First-principles data

YSc6GaN8 [Pmm2], neutral Sc vacancy (site 5 of 6), 32-atom cell, from the pure elements by r2SCAN+D3(BJ) (remark: doubtful: it includes the strain energy of another functional's geometry) => formation energy 10.18 eV
YIrGa [Pnma, no. 62], titanium atom occupying an yttrium lattice site (Ti_Y), substituted fraction x = 1/8 by DFT-PBEsol => substitutional energy 0.99 eV
ordered LaIr2As0.5P1.5 [P-4m2, no. 115], neutral vacancy on the iridium sublattice (V_Ir) (site 3 of 3), 30 atoms per supercell by DFT (r2SCAN) => mean radial shift ⟨Δr⟩ of the defect's first neighbours (negative if inward) 0.029 angstrom, largest atomic shift in the host crystal 0.239 angstrom
Ta3W3Mo2 [Amm2, no. 38], vanadium atom occupying a tantalum lattice site (next to 2 Mo, 2 Ta and 4 W), substituted fraction x = 1/12 by DFT (r2SCAN) => average DOS within approximately ±0.4 eV of the Fermi level 0.583 states/eV per atom
TaMn2S6 [C2/m, no. 12], sheet, thickness 1 layer by PBEsol+DMFT => max. long-lived d moment (PM state) 2.708 μB, maximum equal-time d-shell moment 3.027 μB
V2HfTa2C5 [R3m, no. 160], neutral vacancy on the carbon sublattice (v_C) (next to 6 Ta), supercell size: 40 atoms, reference: pure elements by PET-OMat-S (machine-learned potential) => formation energy 0.46 eV
NbGe [P213, no. 198] by PET-OMAD-S (machine-learned potential) => formation enthalpy -0.48 eV/atom
Ti2In5 [P4/mbm, no. 127], tantalum atom occupying a titanium lattice site (Ta_Ti), substituted fraction x = 1/8 by hybrid DFT (HSE06) => substitutional energy 0.52 eV
GaAl2P2As [Cm], neutral P vacancy (next to 2 Al and 2 Ga), 36-atom cell, from the pure elements by TM (remark: doubtful: it includes the strain energy of another functional's geometry) => formation energy 3.84 eV
Ga5NAs4 [Imm2, no. 44], (100) surface, 5.8 Å slab by DFT (LDA) (remark: doubtful: it includes the strain energy of another functional's geometry) => γ_surf 0.87 J/m^2
AgAu2InSb2 [P-4m2], neutral Au vacancy, 24-atom cell by DFT (r2SCAN) => average DOS within approximately ±0.4 eV of the Fermi level 0.373 states/eV per atom
ordered Sc3As2Te0.5S0.5 [C2/m, no. 12] by hybrid DFT (HSE06) => average DOS within approximately ±0.4 eV of the Fermi level 0.274 states/eV per atom, G_VRH 61.46 GPa, Hill-averaged Young's modulus 150.1 GPa, ω_max(Γ) of the simulation cell 310.4 cm-1, mixing energy relative to Sc3As2S and Sc3As2Te in the Immm structure 5.781 meV per atom, ν_H 0.221
NiAgCu2Al6 [P3m1, no. 156], (11-20) surface, 6.2 Å slab by DFT (LDA) (remark: doubtful: it includes the strain energy of another functional's geometry) => γ_surf 1.47 J/m^2
4H-silver [P63/mmc, no. 194], niobium substitutional (Nb_Ag) (site 1 of 2), substituted fraction x = 1/36 by DFT-PBEsol => average DOS within approximately ±0.4 eV of the Fermi level 0.373 states/eV per atom
full-Heusler Sr2AuBi, (110) surface, 11.1 Å slab by DFT-PBEsol => γ_surf 0.54 J/m^2
Co2AgAl [P-6m2, no. 187], (11-20) surface, 8.0 Å slab by HISS => computed E_g 0.00 eV
MgZr3Rh4 [R-3m, no. 166], (11-20) surface, 4.6 Å slab by HSE03 => average DOS within approximately ±0.2 eV of the Fermi level 0.621 states/eV per atom
Mn4AlC2As [P-6m2, no. 187], nitrogen atom occupying a carbon lattice site (N_C), substituted fraction x = 1/8 by DFT-PBEsol => lattice constant a 2.903 angstrom, unit cell dimension c 11.72 angstrom, average bond length at the dopant site (6 nearest neighbors) 1.943 angstrom, volumetric strain based on volume per atom -0.193 %
ScBiTe3 [R3m, no. 160], sheet, thickness 1 layer by DFT (LDA) (remark: doubtful) => ionization potential (IP) 6.13 eV
PtAu4 [I4/m, no. 87] by PET-MAD-S 1.6 (machine-learned potential) => average volume per atom 17.3 Å3/atom
Hf3TaFe4 [P4/mmm], neutral Hf vacancy (site 1 of 2), 32-atom cell by DFT (r2SCAN) => mean radial shift ⟨Δr⟩ of the defect's first neighbours (negative if inward) -0.045 angstrom, largest atomic shift in the host crystal 0.050 angstrom
PbF3, (001) film, thickness ≈ 9 Å, Cl substituted for the outermost F by HISS => computed direct gap E_g,dir 4.304 eV
Sc2S2BrI, neutral Sc vacancy (next to 2 I and 4 S) in a sheet, 36-atom cell by DFT (r2SCAN) => computed widest gap in the density of states around E_F 1.523 eV, computed HOMO-LUMO energy gap ΔE_HL 0.000 eV
In4Ga3As7 [P1], neutral In vacancy (site 4 of 4), 28-atom cell, from the pure elements by rMS-RPBEl (remark: doubtful: it includes the strain energy of another functional's geometry) => formation energy 2.95 eV
In2SbBi [I-42d, no. 122], (110) surface, 4.7 Å slab by DFT (r2SCAN) => γ_surf 0.32 J/m^2
BaSrRhGe [R3m, no. 160] by DFT-PBEsol => average DOS within approximately ±0.2 eV of the Fermi level 1.083 states/eV per atom, G_VRH 7.58 GPa, Hill-averaged Young's modulus 20.52 GPa, single-crystal elastic constant C11 63.51 GPa, single-crystal elastic constant C12 33.98 GPa, single-crystal elastic constant C13 5.46 GPa
NbGaF6 [Fm-3m, no. 225] by DFT-PBEsol => lattice constant a 8.974 angstrom, density 2.542 g cm⁻³, mean NN distance 1.990 angstrom, min. internuclear distance 1.905 angstrom
NiAs-type CoSb [P63/mmc], (11-20) surface, 3.8 Å film by HISS => average DOS within approximately ±0.4 eV of the Fermi level 0.376 states/eV per atom, spin polarisation of the electronic states near the Fermi level 48.35 %, largest atomic spin magnetic moment 1.875 μB
tricobalt nitride [P6322, no. 182], phosphorus atom occupying a nitrogen lattice site (P_N), substituted fraction x = 1/6 by DFT-PBEsol => average DOS within approximately ±0.4 eV of the Fermi level 1.248 states/eV per atom, spin polarisation of the electronic states near the Fermi level -43.83 %, total spin magnetic moment of the cell 14.64 μB, largest atomic spin magnetic moment 0.911 μB
Ba3Pd2Ge4 [C2/m, no. 12], (110) surface, 15.9 Å slab by hybrid DFT (HSE06) => computed E_g 0.00 eV
HfNbMo2N4 [P3m1, no. 156], neutral vacancy on the niobium sublattice (V_Nb), 32 atoms per supercell by hybrid DFT (HSE06) => average DOS within approximately ±0.4 eV of the Fermi level 0.361 states/eV per atom
BaSrGe3 [Cmcm, no. 63], (001) surface, 4.2 Å slab by hybrid DFT (HSE06) => computed E_g 0.00 eV